Computed values

Si2CN4 (Aea2), point defect Cr_C / G0W0 from r2SCAN + r2SCAN relaxation energies (remark: less sure for a partly filled d or f shell; the host's gap may be too narrow; not converged with the cell's size; not checked against measurements) / (+2/+1) thermodynamic transition level above the valence band edge 1.00 eV
zircon (ZrSiO4), P_Si-La_Zr pair, lowest-energy configuration for each charge state / HSE06 (remark: its two charges lie on unlike sites or axes; not checked against measurements) / (0/-2) thermodynamic transition level above the valence band edge 5.86 eV / pressure coefficient of ε(0/-2) − EV 23 meV/GPa / shift per unit pressure of the (0/-2) trap depth measured from the conduction band edge, EC − ET 5 meV/GPa
monoclinic ZrO2, point defect Pt_Zr, total spin moment of 1 μB in the -1 charge state and 0 μB in the -2 charge state, with a metastable structure in the -2 charge state / r²SCAN (remark: one charge is never the lowest (negative U); this method missed its lab check) / (-1/-2) thermodynamic transition level above the valence band edge 3.19 eV / (-1/-2) thermodynamic transition level below the conduction band edge 0.96 eV
amorphous GeO2 with one added Ni atom, mean over the most stable site of each cell / PBEsol on r2SCAN geometries (remark: not checked against measurements; a learned potential made the glass) / (+2/+1) thermodynamic transition level above the valence band edge 1.49 eV / (+1/0) thermodynamic transition level above the valence band edge 2.45 eV
4H-SiC (P6_3mc), C_i-C_Si pair, lowest-energy configuration for each charge state / DD-r2SCAN (remark: not checked against measurements) / (+2/+1) thermodynamic transition level above the valence band edge 1.16 eV / pressure coefficient of ε(+2/+1) − EV 2 meV/GPa / shift per unit pressure of the (+2/+1) trap depth measured from the conduction band edge, EC − ET 1 meV/GPa
alpha-Al2O3 (R-3c), As on O's site, net spin 1 μB at charge +4 and 0 μB at charge +3 / r²SCAN (remark: it has rearranged away from the named sites; an unsure charge correction; this method missed its lab check) / (+4/+3) thermodynamic transition level above the valence band edge 2.25 eV / (+4/+3) thermodynamic transition level below the conduction band edge 4.90 eV
HfZrO4 (Pc), point defect Rh_Hf, total spin moment of 1 μB in the -4 charge state and 0 μB in the -5 charge state, with a metastable structure in the -4 charge state / HSE06 (remark: it has rearranged away from the named sites; one charge is never the lowest (negative U)) / (-4/-5) thermodynamic transition level above the valence band edge 4.59 eV / (-4/-5) thermodynamic transition level below the conduction band edge 1.02 eV
ZB InP, point defect In_i, M_tot = 1 μ_B at q = +2, M_tot = 0 μ_B at q = +1 / HSE06 / (+2/+1) thermodynamic transition level above the valence band edge 0.84 eV / (+2/+1) thermodynamic transition level below the conduction band edge 0.51 eV
diamond cubic Si (Fd-3m), Au on Si's site next to Sn on Si's site, net spin 1 μB at charge 0 and 0 μB at charge -1 / r²SCAN (remark: this method missed its lab check) / acceptor ionization energy (0/-1) 0.58 eV / (0/-1) thermodynamic transition level below the conduction band edge 0.19 eV
beta-Si3N4 (P6_3/m), H_i-Si_N pair, nitrogen site having 3 silicon neighbours, mean distance 1.74 Å, excess of spin-up over spin-down worth 0 μB at charge 0 and 1 μB at charge -1 / DD-r2SCAN (remark: one charge is never the lowest (negative U)) / acceptor ionization energy (0/-1) 5.63 eV / (0/-1) thermodynamic transition level below the conduction band edge 1.32 eV
β-Ga2O3 (C2/m), Mg_Ga-Ca_Ga pair, lowest-energy configuration for each charge state / HSE06 (remark: the pair may not be bound; not checked against measurements) / (-1/-2) thermodynamic transition level above the valence band edge 1.15 eV / pressure coefficient of ε(-1/-2) − EV -2 meV/GPa / shift per unit pressure of the (-1/-2) trap depth measured from the conduction band edge, EC − ET 49 meV/GPa
HfO2 (Pca2_1), Sc_Hf-F_O pair, lowest-energy configuration for each charge state / r²SCAN (remark: not checked against measurements) / (0/-2) thermodynamic transition level above the valence band edge 4.83 eV / pressure coefficient of ε(0/-2) − EV 15 meV/GPa / shift per unit pressure of the (0/-2) trap depth measured from the conduction band edge, EC − ET -4 meV/GPa
α-quartz GeO2 (P3121), Pd on Ge's site / r2SCAN with HSE06 band edges (remark: not converged with the cell's size; less sure for a partly filled d or f shell; an unsure finite-size correction; the host's gap may be too narrow) / (+3/+1) thermodynamic transition level above the valence band edge 1.12 eV / (+3/+1) thermodynamic transition level below the conduction band edge 4.37 eV
A-La2O3, point defect Cr_La, M_tot = 3 μ_B at q = 0, M_tot = 4 μ_B at q = -1 / HSE06 / acceptor ionization energy (0/-1) 2.92 eV / (0/-1) thermodynamic transition level below the conduction band edge 2.32 eV
cubic diamond (C), H_i-Sn_C pair, lowest-energy configuration for each charge state / DD-r2SCAN (remark: the pair may not be bound) / acceptor ionization energy (0/-1) 4.00 eV / pressure coefficient of ε(0/-1) − EV 3 meV/GPa / shift per unit pressure of the (0/-1) trap depth measured from the conduction band edge, EC − ET 3 meV/GPa
MgZn7Se8 (F-43m), point defect Sn_Se, ordered alloy, 16e site, 4 Zn neighbours at a mean 2.47 Å / r2SCAN with HSE06 band edges (remark: may be too deep; the host's gap may be too narrow) / (+2/+1) thermodynamic transition level above the valence band edge 0.44 eV / (+2/+1) thermodynamic transition level below the conduction band edge 2.06 eV / (+1/0) thermodynamic transition level above the valence band edge 1.19 eV / donor ionization energy (+1/0) 1.30 eV
freestanding hexagonal BN monolayer with one B atom replaced by Zn and one H atom adsorbed next to it / r2SCAN+rVV10 (remark: such values missed their lab check) / (+1/0) thermodynamic transition level above the valence band edge -0.50 eV / vacuum-aligned ε(+1/0) -6.54 eV / acceptor ionization energy (0/-1) 3.61 eV / vacuum-aligned ε(0/-1) -2.43 eV / (-1/-2) thermodynamic transition level above the valence band edge 5.49 eV / vacuum-aligned ε(-1/-2) -0.55 eV
Al7BN8 (Cm), Re on Al's site, an ordered alloy, on the 4b site with 4 N neighbours at a mean 1.90 Å / DD-RSH-CAM (remark: spin-orbit coupling matters here, and is left out; less sure for a partly filled d or f shell) / (+4/+3) thermodynamic transition level above the valence band edge 0.92 eV / (+4/+3) thermodynamic transition level below the conduction band edge 4.97 eV / (+3/+2) thermodynamic transition level above the valence band edge 1.82 eV / (+3/+2) thermodynamic transition level below the conduction band edge 4.08 eV / (+2/+1) thermodynamic transition level above the valence band edge 3.08 eV / (+2/+1) thermodynamic transition level below the conduction band edge 2.81 eV
an extra Ag atom in hydrogenated amorphous silicon carbonitride (SiCN:H) with 39% H, mean over cells' lowest sites / DD-PBE0 on r2SCAN geometries (remark: not checked against measurements; the glass is a bond-switching model) / (+1/-1) thermodynamic transition level above the valence band edge 3.09 eV
Br-for-Se substitution in a freestanding monolayer of InSe / r2SCAN+rVV10 (remark: such values missed their lab check) / (+1/-1) thermodynamic transition level above the valence band edge 1.70 eV / (+1/-1) thermodynamic transition level below the conduction band edge 0.37 eV / vacuum-aligned ε(+1/-1) -4.57 eV
orthorhombic Sb2Se3 (Pnma), interstitial W / DD-RSH-CAM (remark: a lower state may be missing; spin-orbit coupling matters here, and is left out; less sure for a partly filled d or f shell; a charge may not be stable; an unsure finite-size correction; this method missed its lab check) / (+6/+5) thermodynamic transition level above the valence band edge 0.09 eV / (+6/+5) thermodynamic transition level below the conduction band edge 1.29 eV
InAl7N8 (Cm), point defect Au_i, atomically ordered alloy / HSE06 (remark: a lower state may be missing; spin-orbit coupling matters here, and is left out; less sure for a partly filled d or f shell; the host's gap may be too narrow; this method missed its lab check) / (+1/-1) thermodynamic transition level above the valence band edge 4.10 eV / (+1/-1) thermodynamic transition level below the conduction band edge 0.44 eV
stibnite Sb2S3 (Pnma), interstitial Ag / r2SCAN+rVV10 with HSE06 band edges (remark: a lower state may be missing; less sure for a partly filled d or f shell) / (+3/+1) thermodynamic transition level above the valence band edge 0.32 eV / (+3/+1) thermodynamic transition level below the conduction band edge 1.51 eV / (+1/-1) thermodynamic transition level above the valence band edge 1.33 eV / (+1/-1) thermodynamic transition level below the conduction band edge 0.50 eV
As2Se3 (C2/m), point defect Ni_i / HSE06 (remark: a lower state may be missing; less sure for a partly filled d or f shell; this method missed its lab check) / (+2/+1) thermodynamic transition level above the valence band edge 0.55 eV / (+2/+1) thermodynamic transition level below the conduction band edge 0.47 eV
Ga3AlP4 (P-43m), point defect Nb_Ga, atomically ordered alloy / r2SCAN with HSE06 band edges (remark: less sure for a partly filled d or f shell) / (+1/0) thermodynamic transition level above the valence band edge 0.75 eV / donor ionization energy (+1/0) 1.54 eV
O interstitial in amorphous In-Ga-O (In:Ga = 2:1), site hosting a peroxide anion at net defect charge 0, cation–O distances 1.92 Å (Ga) and 2.18 Å (In) for one atom, 2.15 and 2.26 Å (both In) for the other / r²SCAN (remark: a learned potential made the glass; not checked against measurements, and a related check on crystals missed; one site in one model) / (0/-2) thermodynamic transition level above the valence band edge 0.79 eV
adatom of vanadium on free-standing monolayer 2H-MoS2 / r2SCAN+rVV10 with spin–orbit coupling (remark: such values missed their lab check) / (+2/+1) thermodynamic transition level above the valence band edge -0.27 eV / (+2/+1) thermodynamic transition level below the conduction band edge 2.00 eV / vacuum-aligned ε(+2/+1) -6.40 eV / (+1/0) thermodynamic transition level above the valence band edge 0.87 eV / donor ionization energy (+1/0) 0.86 eV / vacuum-aligned ε(+1/0) -5.26 eV
zincite (ZnO), point defect C_O, M_tot = 0 μ_B at q = +4, M_tot = 1 μ_B at q = +3 / HISS (remark: the same atoms are lower as another defect; one charge is never the lowest (negative U); an unsure charge correction; this method missed its lab check) / (+4/+3) thermodynamic transition level above the valence band edge 1.95 eV / (+4/+3) thermodynamic transition level below the conduction band edge 1.52 eV
zinc blende ZnSe (F-43m), point defect Ti_Zn, M_tot = 1 μ_B at q = +1, M_tot = 2 μ_B at q = 0 / HSE06 / (+1/0) thermodynamic transition level above the valence band edge 1.37 eV / donor ionization energy (+1/0) 1.05 eV; vs lab value: ZnSe (F-43m): defect level above the valence band = 1.75 eV (for Ti, donor (0/+), substitutional on cation site)
wurtzite AlN, N_i-Zr_Al pair, lowest-energy configuration for each charge state / r²SCAN (remark: not checked against measurements) / (0/-2) thermodynamic transition level above the valence band edge 3.76 eV / pressure coefficient of ε(0/-2) − EV 0 meV/GPa / shift per unit pressure of the (0/-2) trap depth measured from the conduction band edge, EC − ET 42 meV/GPa
In3AlAs4 (P-43m), point defect Re_In, atomically ordered alloy / DD-RSH-CAM (remark: spin-orbit coupling matters here, and is left out; less sure for a partly filled d or f shell; a charge may not be stable) / (+2/+1) thermodynamic transition level above the valence band edge 0.17 eV / (+2/+1) thermodynamic transition level below the conduction band edge 0.99 eV
an extra Ag atom in porous organosilicate glass (SiCOH) with two methyl groups to three Si, mean over cells' lowest sites / r2SCAN+rVV10 on r2SCAN geometries (remark: not checked against measurements; the glass is a bond-switching model; inside a band) / (+2/+1) thermodynamic transition level above the valence band edge -0.70 eV